First-principles data

DFT (PBE) predicts that Se<sub>2</sub>W in No. 194 has a density of 7.79 g/cm^3, an energy above the lowest-energy combination of other phases of -561 meV/atom and a cohesion energy of 5.11 eV per atom. Experiment gives Se2W (P63/mmc) a density of 9.2 g/cm³ and a cohesive energy of 5.13 eV per atom (heats of formation).
DFT (r2SCAN) gives K3YF6 in P21/c a density of 2.87 g/cm^3, an energy above the lowest-energy combination of other phases of 22 meV/atom and a cohesion energy of 4.77 eV per atom.
r²SCAN+rVV10 gives tetragonal O<sub>3</sub>W in No. 129 a density of 6.96 g/cm^3, an energy above the lowest-energy combination of other phases of 18 meV/atom and a cohesion energy of 6.55 eV per atom. When O3W (P21/c) is measured, the cohesive energy is 2439.8 kJ/mol (atomisation enthalpy at 298 K). When O3W (monoclinic, P21/c) is measured, the density is 7.2 g/cm³.
r²SCAN+rVV10 predicts that BrI<sub>4</sub>Ta in No. 2 has a density of 5.66 g/cm^3, an energy above the lowest-energy combination of other phases of 11 meV/atom and a cohesion energy of 3.23 eV per atom.
DFT (PBE) predicts that MnZn<sub>3</sub> in No. 123 has a density of 7.51 g/cm^3, an energy above the lowest-energy combination of other phases of -8 meV/atom, a cohesion energy of 1.83 eV per atom and a D(E<sub>F</sub>) of 0.38 per eV per atom.
DFT (r2SCAN) predicts that MoAlB MAB phase in Cmcm has a density of 6.41 g/cm^3, an energy above the lowest-energy combination of other phases of -52 meV/atom, a cohesion energy of 5.62 eV per atom and a D(E<sub>F</sub>) of 0.22 per eV per atom. Experimentally, it has a density of 6.373 g/cm³.
DFT (r2SCAN) gives Ni7CoH in F-43m a density of 9.03 g/cm^3 and a cohesion energy of 4.37 eV per atom.
DFT (PBE) predicts that B<sub>3</sub>LaO<sub>6</sub> in No. 4 has a density of 4.88 g/cm^3 and a cohesion energy of 6.91 eV per atom. When B3LaO6 (C2/c) is measured, the density is 4.2 g/cm³ (single crystal, X-ray density, X-ray diffraction).
DFT (r2SCAN) gives AlF<sub>4</sub>Ga in No. 63 a density of 3.29 g/cm^3 and a cohesion energy of 4.73 eV per atom.
r²SCAN+rVV10 gives Br<sub>5</sub>CsYb<sub>2</sub> in No. 140 a density of 5.87 g/cm^3, an energy above the lowest-energy combination of other phases of 23 meV/atom and a cohesion energy of 3.74 eV per atom.
DFT (r2SCAN) predicts that CsCuNaS<sub>3</sub> in No. 5 has a density of 2.83 g/cm^3 and a cohesion energy of 3.21 eV per atom.
r²SCAN+D4 gives SbBrF2 in C2 a density of 4.50 g/cm^3.
DFT (r2SCAN) predicts that K3CrAs2 in Ibam has a density of 2.80 g/cm^3, a cohesion energy of 2.43 eV per atom and a D(E<sub>F</sub>) of 0.301 per eV per atom.
DFT (PBE) predicts that BaCl<sub>6</sub>CsLu in No. 149 has a density of 2.97 g/cm^3, an energy above the lowest-energy combination of other phases of 21 meV/atom and a cohesion energy of 4.07 eV per atom.
rev-vdW-DF2 predicts that Na2ZrS3 in Immm has a density of 3.18 g/cm^3.
r²SCAN+U predicts that FePd2O6 in P3 has a density of 6.51 g/cm^3, an energy above the lowest-energy combination of other phases of 115 meV/atom and a D(E<sub>F</sub>) of 0.36 per eV per atom.